{"formula": "4H-stannic sulfide", "xc": "r2SCAN+D3(BJ)", "average volume per atom [Å^3/atom]": 23.0}
{"formula": "LuAgO", "sg": "P4/nmm, No. 129", "xc": "r2SCAN", "average volume per atom [Å^3/atom]": 17.4}
{"formula": "MgLi2SnSSe3", "sg": "Cm", "xc": "PBEsol", "average volume per atom [Å^3/atom]": 24.2}
{"formula": "Sb3GaPAs3", "sg": "R3m, No. 160", "xc": "PET-OMAD-S (machine-learned potential)", "average volume per atom [Å^3/atom]": 31.3}
{"formula": "Nb6VAl", "sg": "Cmmm, No. 65", "xc": "r2SCAN", "average volume per atom [Å^3/atom]": 17.2}
{"formula": "CuVN2", "sg": "R-3m, No. 166", "xc": "PET-OMAD-S (machine-learned potential)", "average volume per atom [Å^3/atom]": 8.9}
{"formula": "Ag2HgGeS2Te2", "sg": "C2, No. 5", "xc": "LC-ωPBE", "average volume per atom [Å^3/atom]": 26.2}
{"formula": "Cd6Se5Te", "sg": "P3m1", "xc": "Stillinger-Weber (force field)", "average volume per atom [Å^3/atom]": 28.7}
{"formula": "V3CN2", "sg": "Immm", "xc": "r2SCAN", "average volume per atom [Å^3/atom]": 8.7}
{"formula": "Sc2YAl2N5", "sg": "R3m, No. 160", "xc": "SOGGA", "average volume per atom [Å^3/atom]": 10.6}
{"formula": "VCuN", "sg": "P4/nmm, No. 129", "case": "at 12 GPa", "xc": "CHGNet 0.3.0 (machine-learned potential)", "average volume per atom [Å^3/atom]": 9.8}
{"formula": "Ba2ZnIn", "sg": "Fm-3m, No. 225", "xc": "r2SCAN+D4", "average volume per atom [Å^3/atom]": 36.3}